First-principles data

At the r²SCAN+rVV10, for the best-conducting or the mean polarisation level, rhombohedral LiSc3S4 (No. 166) shows a lowest plasmon resonance energy (max-conductivity or avg. polarization) of 1.90 eV.

At the r²SCAN level, a (2 1 1)-oriented tetragonal CdZnGeSe4 surface (No. 82) shows a surface energy γ of 0.4 J m⁻².

At the HSE06 level, monoclinic SrTa2N4 (No. 14) shows a net spin moment of 0.0 Bohr magnetons per atom.

At the r²SCAN level, Hf3Cu4Si2 (P-62m) shows an enthalpy of formation of -0.5 eV atom⁻¹.

At the r²SCAN+rVV10 level, Nb2O3F3 (C2/c) shows an enthalpy of formation of -3.1 eV atom⁻¹.

According to r²SCAN, Mn2FeN3 (I4/mmm) has an enthalpy of formation of -0.4 eV atom⁻¹.

At the DD-RSH-CAM with spin-orbit coupling level, monoclinic Ga19P7Se13 (No. 8) shows a calculated electronic band gap of 1.6 eV.

At the r²SCAN+rVV10 level, Ba2MgAsP (Cmc21) shows a r2SCAN-BTE κ_l ∥ a at room temperature of 3.16 W/mK, a κ_ph(300 K) parallel to b from the Peierls–Boltzmann equation at the r²SCAN level of 1.54 W/mK, a lattice contribution to the c-axis thermal conductivity at room temperature from Boltzmann transport theory at the r2SCAN level of 2.24 W/mK, a κ-weighted median phonon MFP (r2SCAN, BTE, 300 K) of 35.1 nm, an average LTC at room temperature excluding isotope scattering, from r2SCAN Boltzmann transport calculations of 2.33 W/mK and a four-phonon contribution to the total scattering rate of heat-carrying phonons at room temperature (BTE, r2SCAN) of 5.7 %.